compound	space group	case	theory	remark	result
BrF2Na	P63/mmc, no. 194	at 12 GPa	HLE16	-	mean electronic relative permittivity 2.282; long-wavelength refractive index (mean over directions) 1.511
C5Si4Zr	P3m1, no. 156	on the lattice of TiSi4C5	PBEsol	doubtful	mean electronic relative permittivity 10.63; long-wavelength refractive index (mean over directions) 3.261
Br4I2K2Te	I4/m, no. 87	on the lattice of Rb2TeBr4I2	SOGGA11	-	mean electronic relative permittivity 2.789; long-wavelength refractive index (mean over directions) 1.670; birefringence (extraordinary less ordinary index) 0.109
KC4N3	P-1	-	PBEsol	-	mean electronic relative permittivity 2.325; long-wavelength refractive index (mean over directions) 1.525